Calculated properties

Task: estimate the vdW-DF-cx result for TaWS2Te2 (Cm).
Answer: density of states within about 0.2 eV of the Fermi energy 0.692 states/eV per atom

Q: What does PBE give for an orthorhombic NiGe(100) slab (Pnma, #62) (film 8.0 angstroms in thickness) (remark: doubtful: it includes the strain energy of another functional's geometry)?
A: The specific surface energy is 1.7 J/m^2.

Task: estimate the PBE result for a neutral vacancy on the titanium sublattice in trigonal TiPdGe (titanium palladium germanide) (P31m, #157) (supercell of 27 atoms).
Answer: density of states within about 0.4 eV of the Fermi energy 0.646 states/eV per atom

Task: estimate the PBEsol+D3 result for orthorhombic MgSn₅O₆ (magnesium tin oxide) (Pmm2, #25) (remark: doubtful: the gap is so narrow that the bands may be crossed or inverted).
Answer: calculated direct band gap 1.547 eV

Task: estimate the PBEsol result for an orthorhombic Ge₂N₂O(110) slab (Cmc2₁, #36) (film 4.9 angstroms in thickness).
Answer: conduction band minimum below the vacuum level 4.6 eV

Q: What does PBE give for a tetragonal PtNiGeSi(110) slab (P4mm, #99) (film 9.5 angstroms in thickness)?
A: The density of states within about 0.2 eV of the Fermi energy is 0.262 states/eV per atom.

Q: What does PET-MAD-S 1.6 (machine-learned potential) give for a rutile GeO₂(101) slab (film 4.8 angstroms in thickness)?
A: The specific surface energy is 1.1 J/m^2.

Q: What does SevenNet-l3i5+D3(BJ) (machine-learned potential) give for monoclinic Ti₂GeO₆ (C2, #5)?
A: The Debye temperature from elastic constants is 262.9 K.

Q: What does r2SCAN give for the (001) surface plane of orthorhombic MnAs (manganese arsenide) (Pnma, #62) (film 11.9 angstroms in thickness)?
A: The net magnetic moment μ is 1.3 Bohr magnetons per atom.

Q: What does PBEsol give for a CuAl2-type FeSn₂(101) slab (film 4.1 angstroms in thickness) (remark: not the ground state)?
A: The specific surface energy is 1.0 J/m^2.

Q: What does PBE0@PBE give for the (001) surface of AgReO4 (I41/a) (5.8 Å film)?
A: The conduction band minimum below the vacuum level is 4.3 eV.

Task: estimate the HSE06@PBE result for a trigonal ZnSiN₂(112̄0) slab (P3m1, #156) (film 7.6 angstroms in thickness).
Answer: calculated direct band gap 2.533 eV